Relaxed structures from a DFT study of these cases:
- a 2-atom W cluster on bare rutile TiO2(110)
- a single W adatom on bare rutile TiO2(110)
- a 3-atom W cluster on bare rutile TiO2(110)
- a 4-atom W cluster on bare rutile TiO2(110)
- a 5-atom W cluster on bare rutile TiO2(110)
- a 6-atom W cluster on bare rutile TiO2(110)

They can include metastable forms and reference structures, such as a clean host or a free molecule. Learned potentials proposed many of the starting structures, and made any amorphous part.

A slab (H12O78Ti36W3, net moment 2 μB), relaxed in r2SCAN+rVV10 with the first 54 atoms held:
129
Lattice="10.9719 0 0 3.3121 10.4601 0 0 0 28.6" pbc="T T F"
H 0.693 0.504 2
H 3.074 2.247 2
H 5.455 3.991 2
H 7.836 5.734 2
H 10.216 7.477 2
H 12.597 9.221 2
H 6.2 1.511 2.433
O 2.484 1.582 2.391
O 4.865 3.325 2.391
H 8.581 3.255 2.433
H 10.962 4.998 2.433
O 7.245 5.068 2.391
H 2.371 6.741 2.433
O 9.626 6.812 2.391
H 4.751 8.485 2.433
O 12.007 8.555 2.391
H 7.132 10.228 2.433
O 3.415 10.298 2.391
O 6.676 0.872 3.001
O 9.057 2.615 3.001
O 11.438 4.358 3.001
O 2.846 6.102 3.001
O 5.227 7.845 3.001
O 7.608 9.588 3.001
Ti 0 0 4.27
Ti 5.486 0 4.27
O 9.032 0.152 4.27
O 4.321 1.591 4.27
Ti 2.381 1.743 4.27
Ti 7.867 1.743 4.27
O 11.413 1.895 4.27
O 6.701 3.335 4.27
Ti 4.761 3.487 4.27
Ti 10.247 3.487 4.27
O 2.821 3.639 4.27
O 9.082 5.078 4.27
Ti 1.656 5.23 4.27
Ti 7.142 5.23 4.27
O 5.202 5.382 4.27
O 11.463 6.822 4.27
Ti 4.037 6.973 4.27
Ti 9.523 6.973 4.27
O 7.583 7.125 4.27
O 2.871 8.565 4.27
Ti 6.417 8.717 4.27
Ti 11.903 8.717 4.27
O 9.964 8.869 4.27
O 5.252 10.308 4.27
O 6.676 0.872 5.538
O 9.057 2.615 5.538
O 11.438 4.358 5.538
O 2.846 6.102 5.538
O 5.227 7.845 5.538
O 7.608 9.588 5.538
O 2.399 1.727 6.303
O 4.788 3.478 6.299
O 7.158 5.214 6.295
O 9.532 6.95 6.278
O 11.934 8.71 6.289
O 3.337 10.45 6.306
Ti 3.61 2.621 7.418
Ti 10.695 7.809 7.397
Ti 1.2 0.86 7.481
O 11.022 2.444 7.547
Ti 9.065 2.593 7.542
Ti 6.015 4.387 7.525
Ti 5.228 7.838 7.542
Ti 13.101 9.572 7.473
O 8.636 0.703 7.551
O 4.751 1.022 7.573
O 7.132 2.752 7.583
O 2.429 4.192 7.56
Ti 11.46 4.357 7.605
O 9.517 4.496 7.579
O 4.797 5.94 7.569
Ti 8.3 6.056 7.567
O 11.891 6.247 7.578
O 7.18 7.688 7.565
O 3.297 7.992 7.565
O 9.566 9.422 7.564
Ti 7.633 9.583 7.604
O 5.678 9.741 7.561
Ti 6.689 0.864 7.733
Ti 2.864 6.089 7.733
O 4.753 3.463 8.841
O 7.142 5.213 8.813
O 9.553 6.979 8.766
O 11.943 8.729 8.832
O 2.402 1.741 8.86
O 3.331 10.456 8.857
O 9.098 2.532 9.543
O 5.187 7.869 9.543
O 6.691 0.853 9.616
O 11.507 4.313 9.571
O 2.861 6.083 9.616
O 7.614 9.63 9.571
Ti 2.414 1.744 10.637
Ti 4.755 3.457 10.617
Ti 9.716 7.09 10.572
Ti 12.021 8.778 10.622
Ti 10.319 3.31 10.694
Ti 6.296 8.804 10.693
Ti 14.261 10.419 10.663
O 9.145 5.105 10.758
O 7.652 7.144 10.759
Ti 7.139 5.201 10.906
O 11.531 6.86 10.908
O 10.046 8.888 10.915
O 4.29 1.579 11.039
O 11.481 1.861 11.033
O 6.623 3.29 10.955
O 2.826 3.58 11.044
O 5.16 5.286 10.963
O 5.265 10.35 11.027
O 9.092 0.18 11.082
Ti 7.875 1.758 11.079
Ti 1.69 5.232 11.071
Ti 4.08 6.943 11.08
O 2.942 8.58 11.075
Ti 8.835 10.458 11.07
O 9.053 2.841 12.071
O 5.465 7.741 12.071
O 6.684 0.868 12.161
O 11.242 4.521 12.181
O 2.867 6.08 12.161
O 7.727 9.319 12.18
W 9.385 5.278 12.703
W 7.891 7.32 12.704
W 7.104 5.176 13.385

A slab (H12O78Ti36W3, net moment 2 μB), relaxed in r2SCAN+rVV10 with the first 54 atoms held:
129
Lattice="10.9719 0 0 3.3121 10.4601 0 0 0 28.6" pbc="T T F"
H 0.693 0.504 2
H 3.074 2.247 2
H 5.455 3.991 2
H 7.836 5.734 2
H 10.216 7.477 2
H 12.597 9.221 2
H 6.2 1.511 2.433
O 2.484 1.582 2.391
O 4.865 3.325 2.391
H 8.581 3.255 2.433
H 10.962 4.998 2.433
O 7.245 5.068 2.391
H 2.371 6.741 2.433
O 9.626 6.812 2.391
H 4.751 8.485 2.433
O 12.007 8.555 2.391
H 7.132 10.228 2.433
O 3.415 10.298 2.391
O 6.676 0.872 3.001
O 9.057 2.615 3.001
O 11.438 4.358 3.001
O 2.846 6.102 3.001
O 5.227 7.845 3.001
O 7.608 9.588 3.001
Ti 0 0 4.27
Ti 5.486 0 4.27
O 9.032 0.152 4.27
O 4.321 1.591 4.27
Ti 2.381 1.743 4.27
Ti 7.867 1.743 4.27
O 11.413 1.895 4.27
O 6.701 3.335 4.27
Ti 4.761 3.487 4.27
Ti 10.247 3.487 4.27
O 2.821 3.639 4.27
O 9.082 5.078 4.27
Ti 1.656 5.23 4.27
Ti 7.142 5.23 4.27
O 5.202 5.382 4.27
O 11.463 6.822 4.27
Ti 4.037 6.973 4.27
Ti 9.523 6.973 4.27
O 7.583 7.125 4.27
O 2.871 8.565 4.27
Ti 6.417 8.717 4.27
Ti 11.903 8.717 4.27
O 9.964 8.869 4.27
O 5.252 10.308 4.27
O 6.676 0.872 5.538
O 9.057 2.615 5.538
O 11.438 4.358 5.538
O 2.846 6.102 5.538
O 5.227 7.845 5.538
O 7.608 9.588 5.538
O 2.404 1.736 6.314
O 4.777 3.474 6.314
O 7.16 5.219 6.302
O 9.556 6.972 6.296
O 11.911 8.695 6.297
O 3.333 10.45 6.301
Ti 1.187 0.84 7.449
Ti 6.004 4.358 7.448
O 11.012 2.442 7.547
Ti 3.598 2.595 7.477
O 2.429 4.186 7.549
Ti 11.447 4.329 7.548
O 4.811 5.936 7.548
Ti 8.41 6.131 7.461
Ti 13.057 9.536 7.459
Ti 7.611 9.563 7.548
O 8.631 0.713 7.565
Ti 6.704 0.866 7.555
O 4.742 1.029 7.561
O 7.129 2.772 7.56
O 9.511 4.5 7.577
Ti 2.889 6.087 7.552
O 11.898 6.236 7.59
O 7.179 7.686 7.564
Ti 10.742 7.82 7.613
O 3.304 7.988 7.579
O 9.555 9.437 7.577
O 5.67 9.738 7.559
Ti 9.074 2.606 7.747
Ti 5.238 7.837 7.747
O 9.503 6.944 8.8
O 11.951 8.736 8.798
O 0.045 0.018 8.856
O 2.395 1.738 8.879
O 4.774 3.481 8.88
O 7.123 5.203 8.856
O 6.684 0.967 9.54
O 11.466 4.234 9.538
O 2.966 6.045 9.543
O 7.524 9.618 9.536
O 9.075 2.602 9.613
O 5.246 7.834 9.614
Ti 0.051 0.016 10.634
Ti 5.439 0.06 10.605
Ti 1.721 5.141 10.605
Ti 7.122 5.194 10.634
O 11.493 6.796 10.559
O 9.97 8.875 10.561
Ti 2.389 1.729 10.66
Ti 4.782 3.482 10.66
Ti 9.481 6.921 10.736
Ti 11.977 8.749 10.73
O 9.147 0.164 10.937
O 8.997 5.042 10.93
O 7.545 7.026 10.939
O 2.94 8.641 10.929
O 4.316 1.607 11.018
O 6.656 3.313 11.049
O 2.856 3.601 11.024
O 5.296 10.352 11.049
Ti 7.892 1.698 11.079
O 11.489 1.894 11.054
Ti 10.241 3.503 11.078
O 5.19 5.316 11.056
Ti 4.021 6.982 11.08
Ti 6.451 8.676 11.077
O 6.799 0.514 12.09
O 9.07 2.603 12.149
O 11.347 4.696 12.083
O 2.562 6.299 12.09
O 5.24 7.835 12.149
O 7.923 9.374 12.082
W 11.514 6.76 12.665
W 9.942 8.908 12.665
W 10.714 7.823 14.6

A slab (H12O78Ti36W3, net moment 1.7 μB), relaxed in r2SCAN+rVV10 with the first 54 atoms held:
129
Lattice="10.9719 0 0 3.3121 10.4601 0 0 0 28.6" pbc="T T F"
H 0.693 0.504 2
H 3.074 2.247 2
H 5.455 3.991 2
H 7.836 5.734 2
H 10.216 7.477 2
H 12.597 9.221 2
H 6.2 1.511 2.433
O 2.484 1.582 2.391
O 4.865 3.325 2.391
H 8.581 3.255 2.433
H 10.962 4.998 2.433
O 7.245 5.068 2.391
H 2.371 6.741 2.433
O 9.626 6.812 2.391
H 4.751 8.485 2.433
O 12.007 8.555 2.391
H 7.132 10.228 2.433
O 3.415 10.298 2.391
O 6.676 0.872 3.001
O 9.057 2.615 3.001
O 11.438 4.358 3.001
O 2.846 6.102 3.001
O 5.227 7.845 3.001
O 7.608 9.588 3.001
Ti 0 0 4.27
Ti 5.486 0 4.27
O 9.032 0.152 4.27
O 4.321 1.591 4.27
Ti 2.381 1.743 4.27
Ti 7.867 1.743 4.27
O 11.413 1.895 4.27
O 6.701 3.335 4.27
Ti 4.761 3.487 4.27
Ti 10.247 3.487 4.27
O 2.821 3.639 4.27
O 9.082 5.078 4.27
Ti 1.656 5.23 4.27
Ti 7.142 5.23 4.27
O 5.202 5.382 4.27
O 11.463 6.822 4.27
Ti 4.037 6.973 4.27
Ti 9.523 6.973 4.27
O 7.583 7.125 4.27
O 2.871 8.565 4.27
Ti 6.417 8.717 4.27
Ti 11.903 8.717 4.27
O 9.964 8.869 4.27
O 5.252 10.308 4.27
O 6.676 0.872 5.538
O 9.057 2.615 5.538
O 11.438 4.358 5.538
O 2.846 6.102 5.538
O 5.227 7.845 5.538
O 7.608 9.588 5.538
O 2.396 1.728 6.307
O 4.787 3.479 6.294
O 7.183 5.234 6.296
O 9.529 6.952 6.303
O 11.914 8.699 6.296
O 3.334 10.45 6.305
Ti 3.623 2.633 7.435
Ti 13.073 9.549 7.419
O 8.637 0.697 7.549
Ti 1.206 0.864 7.463
O 11.023 2.434 7.543
O 2.432 4.186 7.541
Ti 6.046 4.405 7.458
Ti 11.462 4.353 7.528
Ti 10.651 7.78 7.506
Ti 7.626 9.592 7.528
O 4.744 1.029 7.553
Ti 9.059 2.596 7.576
O 7.131 2.759 7.571
O 9.522 4.495 7.59
O 4.802 5.939 7.559
Ti 8.37 6.11 7.647
O 11.892 6.241 7.575
O 7.178 7.695 7.578
Ti 5.229 7.826 7.577
O 3.29 7.998 7.561
O 9.558 9.428 7.562
O 5.667 9.749 7.555
Ti 6.691 0.86 7.712
Ti 2.859 6.09 7.712
O 4.742 3.457 8.833
O 7.135 5.208 8.806
O 9.564 6.989 8.824
O 11.942 8.73 8.834
O 2.389 1.734 8.862
O 3.323 10.452 8.861
O 11.529 4.292 9.528
O 7.599 9.659 9.528
O 6.701 0.858 9.595
O 9.086 2.54 9.551
O 2.867 6.093 9.596
O 5.189 7.86 9.551
Ti 2.405 1.739 10.637
Ti 4.727 3.439 10.611
Ti 11.944 8.723 10.607
Ti 3.302 10.43 10.632
Ti 10.382 3.369 10.653
O 9.119 5.059 10.729
O 7.597 7.134 10.733
Ti 6.369 8.848 10.655
Ti 7.058 5.142 10.76
O 6.594 3.26 10.914
O 5.122 5.271 10.921
O 11.554 6.893 10.941
O 10.083 8.904 10.948
O 9.095 0.14 11.029
O 4.266 1.565 11.019
Ti 7.827 1.713 11.041
O 11.446 1.831 11.015
O 2.802 3.564 11.025
Ti 4.02 6.913 11.041
Ti 9.59 7.001 10.964
O 2.902 8.597 11.024
O 5.224 10.329 11.009
Ti 12.6 5.217 11.06
Ti 8.799 10.407 11.059
O 6.679 0.852 12.14
O 8.976 2.846 12.14
O 11.25 4.417 12.053
O 2.849 6.082 12.141
O 5.446 7.668 12.141
O 7.628 9.365 12.053
W 8.841 4.828 12.667
W 7.293 6.933 12.67
W 9.539 6.964 13.468

A slab (H12O78Ti36W3, net moment 1.5 μB), relaxed in r2SCAN+rVV10 with the first 54 atoms held:
129
Lattice="10.9719 0 0 3.3121 10.4601 0 0 0 28.6" pbc="T T F"
H 0.693 0.504 2
H 3.074 2.247 2
H 5.455 3.991 2
H 7.836 5.734 2
H 10.216 7.477 2
H 12.597 9.221 2
H 6.2 1.511 2.433
O 2.484 1.582 2.391
O 4.865 3.325 2.391
H 8.581 3.255 2.433
H 10.962 4.998 2.433
O 7.245 5.068 2.391
H 2.371 6.741 2.433
O 9.626 6.812 2.391
H 4.751 8.485 2.433
O 12.007 8.555 2.391
H 7.132 10.228 2.433
O 3.415 10.298 2.391
O 6.676 0.872 3.001
O 9.057 2.615 3.001
O 11.438 4.358 3.001
O 2.846 6.102 3.001
O 5.227 7.845 3.001
O 7.608 9.588 3.001
Ti 0 0 4.27
Ti 5.486 0 4.27
O 9.032 0.152 4.27
O 4.321 1.591 4.27
Ti 2.381 1.743 4.27
Ti 7.867 1.743 4.27
O 11.413 1.895 4.27
O 6.701 3.335 4.27
Ti 4.761 3.487 4.27
Ti 10.247 3.487 4.27
O 2.821 3.639 4.27
O 9.082 5.078 4.27
Ti 1.656 5.23 4.27
Ti 7.142 5.23 4.27
O 5.202 5.382 4.27
O 11.463 6.822 4.27
Ti 4.037 6.973 4.27
Ti 9.523 6.973 4.27
O 7.583 7.125 4.27
O 2.871 8.565 4.27
Ti 6.417 8.717 4.27
Ti 11.903 8.717 4.27
O 9.964 8.869 4.27
O 5.252 10.308 4.27
O 6.676 0.872 5.538
O 9.057 2.615 5.538
O 11.438 4.358 5.538
O 2.846 6.102 5.538
O 5.227 7.845 5.538
O 7.608 9.588 5.538
O 2.396 1.728 6.304
O 4.787 3.48 6.3
O 7.157 5.216 6.295
O 9.53 6.952 6.28
O 11.934 8.713 6.29
O 3.337 10.453 6.306
Ti 3.61 2.622 7.418
Ti 10.697 7.812 7.4
O 8.638 0.699 7.547
Ti 1.198 0.86 7.481
O 11.024 2.439 7.545
Ti 9.064 2.594 7.534
Ti 6.017 4.389 7.525
Ti 5.227 7.838 7.534
Ti 13.1 9.573 7.475
O 4.746 1.029 7.571
O 7.129 2.759 7.583
O 2.432 4.188 7.559
Ti 11.461 4.358 7.596
O 9.511 4.5 7.575
O 4.801 5.938 7.569
Ti 8.302 6.059 7.564
O 11.886 6.253 7.573
O 7.18 7.684 7.563
O 3.292 7.998 7.559
O 9.568 9.418 7.56
Ti 7.633 9.585 7.596
O 5.672 9.748 7.558
Ti 6.689 0.864 7.724
Ti 2.862 6.09 7.725
O 4.752 3.464 8.842
O 7.142 5.213 8.813
O 9.552 6.979 8.766
O 11.945 8.732 8.831
O 2.4 1.74 8.859
O 3.33 10.457 8.855
O 9.098 2.532 9.538
O 5.185 7.874 9.538
O 6.69 0.855 9.612
O 11.505 4.312 9.565
O 2.86 6.085 9.612
O 7.61 9.633 9.565
Ti 2.409 1.742 10.636
Ti 4.755 3.459 10.617
Ti 9.715 7.091 10.57
Ti 12.03 8.787 10.626
Ti 10.319 3.313 10.69
Ti 6.296 8.807 10.689
Ti 14.259 10.419 10.665
O 9.144 5.107 10.754
O 7.651 7.145 10.755
Ti 7.139 5.204 10.903
O 11.528 6.863 10.906
O 10.046 8.886 10.913
O 4.289 1.582 11.032
O 11.483 1.865 11.033
O 6.619 3.292 10.955
O 2.826 3.58 11.037
O 5.159 5.285 10.963
O 5.268 10.354 11.027
O 9.086 0.181 11.097
Ti 7.876 1.758 11.074
Ti 1.689 5.238 11.063
Ti 4.077 6.947 11.074
O 2.939 8.577 11.09
Ti 8.838 10.458 11.063
O 9.05 2.843 12.066
O 5.463 7.741 12.066
O 6.68 0.87 12.156
O 11.24 4.524 12.175
O 2.866 6.078 12.156
O 7.728 9.319 12.175
W 9.384 5.28 12.7
W 7.89 7.322 12.701
W 7.102 5.177 13.38

A slab (H12O78Ti36W3, net moment 1.5 μB), relaxed in r2SCAN+rVV10 with the first 54 atoms held:
129
Lattice="10.9719 0 0 3.3121 10.4601 0 0 0 28.6" pbc="T T F"
H 0.693 0.504 2
H 3.074 2.247 2
H 5.455 3.991 2
H 7.836 5.734 2
H 10.216 7.477 2
H 12.597 9.221 2
H 6.2 1.511 2.433
O 2.484 1.582 2.391
O 4.865 3.325 2.391
H 8.581 3.255 2.433
H 10.962 4.998 2.433
O 7.245 5.068 2.391
H 2.371 6.741 2.433
O 9.626 6.812 2.391
H 4.751 8.485 2.433
O 12.007 8.555 2.391
H 7.132 10.228 2.433
O 3.415 10.298 2.391
O 6.676 0.872 3.001
O 9.057 2.615 3.001
O 11.438 4.358 3.001
O 2.846 6.102 3.001
O 5.227 7.845 3.001
O 7.608 9.588 3.001
Ti 0 0 4.27
Ti 5.486 0 4.27
O 9.032 0.152 4.27
O 4.321 1.591 4.27
Ti 2.381 1.743 4.27
Ti 7.867 1.743 4.27
O 11.413 1.895 4.27
O 6.701 3.335 4.27
Ti 4.761 3.487 4.27
Ti 10.247 3.487 4.27
O 2.821 3.639 4.27
O 9.082 5.078 4.27
Ti 1.656 5.23 4.27
Ti 7.142 5.23 4.27
O 5.202 5.382 4.27
O 11.463 6.822 4.27
Ti 4.037 6.973 4.27
Ti 9.523 6.973 4.27
O 7.583 7.125 4.27
O 2.871 8.565 4.27
Ti 6.417 8.717 4.27
Ti 11.903 8.717 4.27
O 9.964 8.869 4.27
O 5.252 10.308 4.27
O 6.676 0.872 5.538
O 9.057 2.615 5.538
O 11.438 4.358 5.538
O 2.846 6.102 5.538
O 5.227 7.845 5.538
O 7.608 9.588 5.538
O 2.405 1.735 6.315
O 4.777 3.473 6.314
O 7.163 5.22 6.303
O 9.552 6.97 6.3
O 11.906 8.693 6.29
O 3.337 10.453 6.3
Ti 5.998 4.371 7.446
Ti 13.058 9.541 7.442
Ti 1.188 0.849 7.453
Ti 6.7 0.878 7.548
O 11.017 2.436 7.548
Ti 3.592 2.61 7.479
O 2.433 4.18 7.546
Ti 11.441 4.336 7.546
O 4.815 5.932 7.544
Ti 2.877 6.099 7.547
Ti 8.403 6.133 7.485
Ti 7.604 9.575 7.546
O 8.633 0.707 7.559
O 4.738 1.032 7.558
O 7.128 2.775 7.556
O 9.511 4.501 7.577
O 11.898 6.239 7.587
O 7.181 7.683 7.566
Ti 10.714 7.827 7.602
O 3.299 7.992 7.571
O 9.558 9.434 7.576
O 5.666 9.742 7.559
Ti 9.07 2.605 7.74
Ti 5.241 7.834 7.74
O 9.507 6.946 8.808
O 11.952 8.736 8.782
O 0.042 0.016 8.853
O 2.397 1.739 8.876
O 4.774 3.48 8.876
O 7.123 5.201 8.853
O 6.681 0.97 9.536
O 11.467 4.245 9.535
O 2.966 6.042 9.536
O 7.532 9.617 9.535
O 9.071 2.601 9.612
O 5.244 7.828 9.612
Ti 0.059 0.021 10.631
Ti 5.451 0.061 10.605
Ti 1.726 5.149 10.605
Ti 7.122 5.193 10.638
O 11.521 6.818 10.565
O 9.999 8.896 10.566
Ti 2.392 1.73 10.659
Ti 4.779 3.478 10.66
Ti 11.989 8.757 10.684
Ti 9.49 6.927 10.775
O 9.142 0.157 10.932
O 8.987 5.033 10.935
O 7.533 7.018 10.941
O 2.932 8.638 10.925
O 4.315 1.605 11.019
O 11.487 1.893 11.049
O 2.854 3.599 11.024
O 5.294 10.35 11.044
Ti 7.891 1.702 11.083
O 6.652 3.309 11.052
Ti 10.233 3.509 11.066
O 5.185 5.313 11.057
Ti 4.027 6.979 11.082
Ti 6.456 8.666 11.066
O 6.789 0.527 12.093
O 9.075 2.598 12.146
O 11.336 4.708 12.075
O 2.573 6.285 12.093
O 5.236 7.839 12.145
O 7.931 9.359 12.075
W 11.504 6.75 12.668
W 9.93 8.9 12.67
W 10.551 7.705 14.574

A slab (H12O78Ti36W3, net moment 1.2 μB), relaxed in r2SCAN+rVV10 with the first 54 atoms held:
129
Lattice="10.9719 0 0 3.3121 10.4601 0 0 0 28.6" pbc="T T F"
H 0.693 0.504 2
H 3.074 2.247 2
H 5.455 3.991 2
H 7.836 5.734 2
H 10.216 7.477 2
H 12.597 9.221 2
H 6.2 1.511 2.433
O 2.484 1.582 2.391
O 4.865 3.325 2.391
H 8.581 3.255 2.433
H 10.962 4.998 2.433
O 7.245 5.068 2.391
H 2.371 6.741 2.433
O 9.626 6.812 2.391
H 4.751 8.485 2.433
O 12.007 8.555 2.391
H 7.132 10.228 2.433
O 3.415 10.298 2.391
O 6.676 0.872 3.001
O 9.057 2.615 3.001
O 11.438 4.358 3.001
O 2.846 6.102 3.001
O 5.227 7.845 3.001
O 7.608 9.588 3.001
Ti 0 0 4.27
Ti 5.486 0 4.27
O 9.032 0.152 4.27
O 4.321 1.591 4.27
Ti 2.381 1.743 4.27
Ti 7.867 1.743 4.27
O 11.413 1.895 4.27
O 6.701 3.335 4.27
Ti 4.761 3.487 4.27
Ti 10.247 3.487 4.27
O 2.821 3.639 4.27
O 9.082 5.078 4.27
Ti 1.656 5.23 4.27
Ti 7.142 5.23 4.27
O 5.202 5.382 4.27
O 11.463 6.822 4.27
Ti 4.037 6.973 4.27
Ti 9.523 6.973 4.27
O 7.583 7.125 4.27
O 2.871 8.565 4.27
Ti 6.417 8.717 4.27
Ti 11.903 8.717 4.27
O 9.964 8.869 4.27
O 5.252 10.308 4.27
O 6.676 0.872 5.538
O 9.057 2.615 5.538
O 11.438 4.358 5.538
O 2.846 6.102 5.538
O 5.227 7.845 5.538
O 7.608 9.588 5.538
O 2.399 1.73 6.302
O 4.795 3.485 6.297
O 7.148 5.208 6.297
O 9.544 6.963 6.302
O 11.927 8.708 6.315
O 3.327 10.445 6.314
Ti 1.232 0.881 7.448
Ti 10.708 7.82 7.449
O 8.643 0.693 7.546
Ti 6.679 0.848 7.547
O 11.027 2.444 7.544
Ti 3.642 2.647 7.468
Ti 9.088 2.612 7.548
Ti 2.842 6.088 7.548
Ti 8.297 6.055 7.465
Ti 5.25 7.851 7.549
O 9.566 9.41 7.545
Ti 13.111 9.582 7.48
O 4.749 1.016 7.575
O 7.137 2.751 7.589
O 2.421 4.195 7.563
Ti 5.968 4.35 7.6
O 9.511 4.503 7.575
O 4.796 5.947 7.578
O 11.877 6.253 7.558
O 7.183 7.682 7.563
O 3.289 8.005 7.559
O 5.679 9.749 7.557
Ti 11.452 4.348 7.74
Ti 7.622 9.579 7.74
O 4.742 3.456 8.798
O 7.19 5.249 8.797
O 2.364 1.716 8.854
O 9.566 6.99 8.854
O 11.919 8.712 8.876
O 3.325 10.453 8.876
O 6.705 0.75 9.534
O 9.175 2.558 9.534
O 2.764 6.13 9.535
O 5.235 7.939 9.535
O 11.455 4.344 9.612
O 7.626 9.575 9.612
Ti 2.356 1.703 10.635
Ti 7.931 1.665 10.601
O 6.733 3.309 10.556
O 5.21 5.388 10.559
Ti 4.004 7.028 10.606
Ti 9.581 6.993 10.634
Ti 4.718 3.432 10.734
Ti 7.221 5.265 10.727
Ti 11.918 8.706 10.66
Ti 3.329 10.451 10.66
O 4.235 1.556 10.931
O 2.785 3.537 10.938
O 9.151 5.156 10.929
O 7.7 7.137 10.936
O 9.067 0.115 11.023
O 11.508 6.865 11.048
O 2.869 8.579 11.018
O 5.206 10.286 11.049
Ti 5.482 0.019 11.073
O 11.4 1.828 11.054
Ti 10.242 3.501 11.074
Ti 1.698 5.191 11.073
Ti 6.449 8.674 11.075
O 10.041 8.869 11.053
O 6.582 1.212 12.082
O 8.773 2.813 12.084
O 11.453 4.348 12.145
O 3.164 5.882 12.083
O 5.35 7.486 12.085
O 7.623 9.578 12.145
W 6.756 3.271 12.662
W 5.184 5.417 12.665
W 5.955 4.334 14.603

A slab (H12O78Ti36W3, net moment 3.9 μB), relaxed in r2SCAN+rVV10 with the first 54 atoms held:
129
Lattice="10.9719 0 0 3.3121 10.4601 0 0 0 28.6" pbc="T T F"
H 0.693 0.504 2
H 3.074 2.247 2
H 5.455 3.991 2
H 7.836 5.734 2
H 10.216 7.477 2
H 12.597 9.221 2
H 6.2 1.511 2.433
O 2.484 1.582 2.391
O 4.865 3.325 2.391
H 8.581 3.255 2.433
H 10.962 4.998 2.433
O 7.245 5.068 2.391
H 2.371 6.741 2.433
O 9.626 6.812 2.391
H 4.751 8.485 2.433
O 12.007 8.555 2.391
H 7.132 10.228 2.433
O 3.415 10.298 2.391
O 6.676 0.872 3.001
O 9.057 2.615 3.001
O 11.438 4.358 3.001
O 2.846 6.102 3.001
O 5.227 7.845 3.001
O 7.608 9.588 3.001
Ti 0 0 4.27
Ti 5.486 0 4.27
O 9.032 0.152 4.27
O 4.321 1.591 4.27
Ti 2.381 1.743 4.27
Ti 7.867 1.743 4.27
O 11.413 1.895 4.27
O 6.701 3.335 4.27
Ti 4.761 3.487 4.27
Ti 10.247 3.487 4.27
O 2.821 3.639 4.27
O 9.082 5.078 4.27
Ti 1.656 5.23 4.27
Ti 7.142 5.23 4.27
O 5.202 5.382 4.27
O 11.463 6.822 4.27
Ti 4.037 6.973 4.27
Ti 9.523 6.973 4.27
O 7.583 7.125 4.27
O 2.871 8.565 4.27
Ti 6.417 8.717 4.27
Ti 11.903 8.717 4.27
O 9.964 8.869 4.27
O 5.252 10.308 4.27
O 6.676 0.872 5.538
O 9.057 2.615 5.538
O 11.438 4.358 5.538
O 2.846 6.102 5.538
O 5.227 7.845 5.538
O 7.608 9.588 5.538
O 2.409 1.731 6.302
O 4.785 3.464 6.312
O 7.165 5.209 6.301
O 9.556 6.987 6.301
O 11.908 8.705 6.307
O 3.321 10.446 6.295
Ti 5.997 4.37 7.442
Ti 1.165 0.837 7.454
Ti 6.686 0.854 7.498
O 11.018 2.444 7.504
Ti 3.571 2.593 7.478
Ti 9.095 2.629 7.523
O 2.433 4.184 7.544
O 9.514 4.508 7.534
Ti 8.424 6.153 7.483
O 7.176 7.683 7.545
Ti 13.05 9.536 7.503
Ti 7.588 9.562 7.478
O 5.667 9.73 7.534
O 8.626 0.723 7.578
O 4.738 1.02 7.554
O 7.129 2.767 7.599
Ti 11.457 4.348 7.594
O 4.815 5.935 7.553
Ti 2.873 6.089 7.591
O 11.899 6.238 7.6
O 3.308 7.988 7.588
O 9.547 9.437 7.582
Ti 5.231 7.83 7.692
Ti 10.743 7.84 7.651
O 0.058 0.027 8.841
O 9.505 6.94 8.826
O 11.946 8.736 8.815
O 2.401 1.73 8.856
O 4.761 3.48 8.868
O 7.122 5.219 8.855
O 9.194 2.696 9.533
O 7.473 9.564 9.508
O 6.615 0.892 9.557
O 11.464 4.239 9.553
O 2.928 6.032 9.56
O 5.252 7.826 9.625
Ti 7.864 1.89 10.51
Ti 4.749 3.47 10.647
Ti 7.074 5.235 10.638
O 11.467 6.812 10.613
Ti 8.581 10.416 10.579
Ti 0.172 0.046 10.655
Ti 2.378 1.682 10.667
Ti 1.709 5.08 10.747
O 9.969 8.939 10.69
O 9.096 0.242 10.82
Ti 9.498 6.818 10.821
Ti 12.014 8.72 10.837
O 4.375 1.591 11.038
O 6.663 3.306 10.985
O 8.925 4.97 11.022
O 7.539 7.028 10.978
O 2.967 8.644 10.956
O 11.491 1.914 11.129
Ti 10.266 3.481 11.075
O 2.871 3.593 11.063
O 5.169 5.292 11.069
Ti 3.935 6.965 11.059
Ti 6.335 8.562 11.063
O 5.366 10.295 11.135
O 11.329 4.687 12.087
O 2.537 6.288 12.101
O 8.007 9.404 12.113
O 9.088 2.351 12.199
O 5.208 7.761 12.174
W 11.429 6.943 12.581
W 8.489 0.556 12.694
W 9.989 9.018 12.657
O 10.675 10.261 13.983
